compound & case & theory & remark & result \\
\hline
amorphous Ga$_2$O$_3$ network & one Ne atom & transition-state theory on r2SCAN on r2SCAN+rVV10 geometries & not checked against measurements; a learned potential made the glass; uncertain by an order of magnitude or more; a real film may be far more permeable; in some cells the barrier is only a lower bound for its path, or one of the path's saddles is unconfirmed, so the barrier may be too low, or a lower path may be missing & log10 of the permeability in mol/(m s Pa) (dilute gas, 25 °C, median over 5 cells) -55.9; log10 of the permeability in mol/(m s Pa) (dilute gas, 200 °C, median over 5 cells) -40.5; log10 of the permeability in mol/(m s Pa) (dilute gas, 400 °C, median over 5 cells) -32.7 \\
amorphous hydrogenated silicon-rich nitride (SiN:H) with 13 atomic percent hydrogen (simulation cell Si$_{52}$N$_{56}$H$_{16}$) & one H2 molecule, at one cell's bottleneck, in a ring of 6 Si and 4 N atoms, centred 1.81 Å from the nearest atom of the undisturbed glass, closest contact H to N 1.81 Å & transition-state theory on r2SCAN+rVV10 & not checked against measurements; the glass is a bond-switching model; uncertain by an order of magnitude or more; a real film may be far more permeable & log10 of the permeability in mol/(m s Pa) (that cell's, dilute gas, 25 °C) -38.8; log10 of the permeability in mol/(m s Pa) (that cell's, dilute gas, 200 °C) -29.3; log10 of the permeability in mol/(m s Pa) (that cell's, dilute gas, 400 °C) -24.5 \\
amorphous Sc$_2$O$_3$ network & one Ne atom & transition-state theory on rev-vdW-DF2 on r2SCAN+rVV10 geometries & not checked against measurements; a learned potential made the glass; uncertain by an order of magnitude or more; a real film may be far more permeable; in some cells one of the path's saddles is unconfirmed, so the barrier may be too low, or a lower path may be missing, or the gas only turns or shifts at the saddle & log10 of the permeability in mol/(m s Pa) (dilute gas, 25 °C, median over 5 cells) -60.9; log10 of the permeability in mol/(m s Pa) (dilute gas, 200 °C, median over 5 cells) -43.6; log10 of the permeability in mol/(m s Pa) (dilute gas, 400 °C, median over 5 cells) -34.8 \\
amorphous GeSe2 & one HF molecule & transition-state theory on PBE0-D3(BJ) on r2SCAN+rVV10 geometries & not checked against measurements; a learned potential made the glass; uncertain by an order of magnitude or more; a real film may be far more permeable; in some cells a lower path may be missing, or what the saddle joins is unconfirmed, or the top is approximate, as no saddle converged & log10 of the permeability in mol/(m s Pa) (dilute gas, 200 °C, median over 5 cells) -15.6; log10 of the permeability in mol/(m s Pa) (dilute gas, 400 °C, median over 5 cells) -15.3 \\